Within r2SCAN with spin–orbit coupling, valence-band holes in Sc₄Te₅S [C2/m, monoclinic] (remark: The undoped crystal's own electrons and holes change the coefficient by 10 μV/K or more up to 10²¹ per cm³ at 300 K, up to 10²¹ at 600 K and up to 10²¹ at 900 K, and the second set's often at heavier doping and lower temperature too. Those values, of which some even have their sign reversed, hang on the overlap, and on giving electrons and holes the same relaxation time. r2SCAN can close a real gap) is found to have a S at carrier concentration 1e+18 cm⁻³ and T = 900 K of -5 μV K⁻¹, a S at carrier concentration 1e+19 cm⁻³ and T = 900 K of -5 μV K⁻¹ and a S at carrier concentration 1e+20 cm⁻³ and T = 900 K of -1 μV K⁻¹.
Within r2SCAN with spin–orbit coupling, electrons in the conduction band of LaPdSb [P6₃/mmc, hexagonal] (remark: The undoped crystal's own electrons and holes change the coefficient by 10 μV/K or more up to 10²¹ per cm³ at 300 K, up to 10²¹ at 600 K and up to 10²¹ at 900 K, and the second set's often at heavier doping and lower temperature too. Those values, of which some even have their sign reversed, hang on the overlap, and on giving electrons and holes the same relaxation time) is found to have a S at carrier concentration 1e+20 cm⁻³ and T = 900 K of -7 μV K⁻¹.
Within r2SCAN with spin–orbit coupling, electrons in Bi2Sb2Te3Se3 [R3m] (remark: The undoped crystal's own electrons and holes change the coefficient by 10 μV/K or more up to 10¹⁹ per cm³ at 300 K, up to 10¹⁹ at 600 K and up to 10²⁰ at 900 K, and the second set's often at heavier doping and lower temperature too. Those values, of which some even have their sign reversed, hang on the gap, and on giving electrons and holes the same relaxation time. r2SCAN usually makes a gap too narrow. HSE06 gives these bands a gap of 0.06 eV) is found to have a S at carrier concentration 1e+18 cm⁻³ and T = 900 K of 31 μV K⁻¹ and a S at carrier concentration 1e+19 cm⁻³ and T = 900 K of 10 μV K⁻¹.
Within HSE06 with spin–orbit coupling, electrons in the conduction band of Ba₂LaSnS₅ [Cmc2₁, orthorhombic] is found to have a S at carrier concentration 1e+20 cm⁻³ and T = 900 K of 5 μV K⁻¹.
Electrons in Ba3AlSb3 [Cmce] was studied in r2SCAN with spin–orbit coupling (remark: The undoped crystal's own electrons and holes change the coefficient by 10 μV/K or more up to 10¹⁸ per cm³ at 600 K and up to 10¹⁹ at 900 K, and the second set's often at heavier doping and lower temperature too. Those values hang on the gap, and on giving electrons and holes the same relaxation time. r2SCAN usually makes a gap too narrow. HSE06 gives these bands a gap of 0.80 eV), where its S at carrier concentration 1e+21 cm⁻³ and T = 900 K equals -85 μV K⁻¹.
Electrons in the conduction band of MgS [R3m, rhombohedral] was studied in HSE06 with spin–orbit coupling, where its S at carrier concentration 1e+19 cm⁻³ and T = 900 K equals -276 μV K⁻¹ and its S at carrier concentration 1e+20 cm⁻³ and T = 900 K equals -114 μV K⁻¹.
Valence-band holes in Sr₂BiGaO₆ [I4/m, tetragonal] was studied in HSE06 with spin–orbit coupling, where its S at carrier concentration 1e+18 cm⁻³ and T = 900 K equals 866 μV K⁻¹, its S at carrier concentration 1e+19 cm⁻³ and T = 900 K equals 668 μV K⁻¹, its S at carrier concentration 1e+20 cm⁻³ and T = 900 K equals 469 μV K⁻¹ and its S at carrier concentration 1e+21 cm⁻³ and T = 900 K equals 272 μV K⁻¹.
Within r2SCAN with spin–orbit coupling, holes in Rh2Se3 [Pbcn] (remark: The undoped crystal's own electrons and holes change the coefficient by 10 μV/K or more up to 10²⁰ per cm³ at 300 K, up to 10²⁰ at 600 K and up to 10²¹ at 900 K, and the second set's often at heavier doping and lower temperature too. Those values, of which some even have their sign reversed, hang on the overlap, and on giving electrons and holes the same relaxation time. r2SCAN can close a real gap) is found to have a S at carrier concentration 1e+18 cm⁻³ and T = 900 K of -5 μV K⁻¹, a S at carrier concentration 1e+19 cm⁻³ and T = 900 K of -3 μV K⁻¹ and a S at carrier concentration 1e+20 cm⁻³ and T = 900 K of 14 μV K⁻¹.